PdGeS (space group Pca21, No. 29); r²SCAN+rVV10, under hydrostatic pressure; bulk modulus under hydrostatic pressure 124 GPa